triclinic Ba4BiP3O10 [P1]
functional: r2SCAN meta-GGA
remark: doubtful: this method may have relaxed the cell to another structure than the given one
mean electron mass: 1.20 electron masses

rhombohedral Hf3S5Se [R3]
functional: rVV10
volume: 23.3 Å³ per atom

tetragonal Mn4Pd4Ge [I4/mmm], lattice fixed to that of Ag4Pd4Ge
functional: PET-OMat-S (machine-learned potential)
lowest optical phonon at the zone centre (negative if imaginary): 61.95 cm⁻¹

rhombohedral Sc2N [R-3m]
functional: r2SCAN+rVV10
remark: doubtful: it includes the strain energy of another functional's geometry
energy of formation: -1.48 eV per atom

PtNiSi [P42/mmc]
functional: r2SCAN+rVV10
volume: 13.8 Å³ per atom

rhombohedral Ba2AuSi [R3m]
functional: DFT-LDA
density of states within about 0.2 eV of the Fermi level: 0.811 states/eV per atom
mean Fermi velocity: 2.684 10⁵ m/s

tetragonal TaNbCo2Si2 [P-4m2], +1.5% (001) biaxial strain
functional: r2SCAN+rVV10
calculated band gap: 1.09 eV

tetragonal MnIn [P4/mmm]
functional: r2SCAN+rVV10
volume: 18.1 Å³ per atom

rhombohedral BaMg2Pt [R3m]
functional: r2SCAN meta-GGA
resistivity at 300 K: 34.7 μΩ cm

rhombohedral Mg2SeTe [R-3m], -2.4% (0001) biaxial strain
functional: PET-OMAD-S (machine-learned potential)
energy relative to the unstrained cell: 8.902 meV/atom
mean in-plane stress, positive in tension: -2.644 GPa

monoclinic Rb2TlGaSe6 [Cm]
functional: DFT (PBEsol)
volume: 30.0 Å³ per atom

Hf2ZrVN4 [P3m1], on the lattice of Hf2ZrTaN4
functional: r2SCAN meta-GGA
mean distance to the nearest neighbour: 2.236 Å
mean distance from the V site to its 6 nearest neighbours: 2.186 Å